{"compound": "HfTiSnS6", "space_group": "R-3", "method": "PBE0", "computed Eg^dir [eV]": 2.343}
{"compound": "Ga4AsSb3", "space_group": "I-42m", "method": "PBEsol", "remark": "doubtful: the gap is so narrow that the bands may be crossed or inverted", "computed Eg^dir [eV]": 0.054, "measured": "GaAs0.25Sb0.75 (alloy, F-43m): band gap 0.68 eV (polycrystal, 300 K, optical)"}
{"compound": "MgZn₅Se₆", "space_group": "P6̄2m", "method": "r2SCAN", "computed Eg^dir [eV]": 0.732}
{"compound": "COSe", "space_group": "R3m", "system": "in the COS lattice", "method": "HSE06+D3", "computed Eg^dir [eV]": 5.292, "harmonic mean of the directional hole effective masses [m_0]": 2.285, "shear modulus (VRH average) [GPa]": 4.38, "E_Hill [GPa]": 11.26, "elastic modulus C11 [GPa]": 12.16, "elastic modulus C12 [GPa]": 5.19}